formula, system, method, remark, "initial-state part of the C 1s shift (relative to C bonded to 3 H and C in gaseous SiMe3(OEt), after adding the adsorbate-free surface's work function) [eV]"
pristine Ru(0001), "C atom (in C4H11OSi; bonded to 3 H and C) of reacted SiMe3(OEt) (split into C4H11OSi (on Ru) and CH3 (on Ru)), coverage 0.99 per nm²", r²SCAN ΔSCF on r²SCAN+rVV10 geometries, not checked against measurements; other products may be lower, 1.14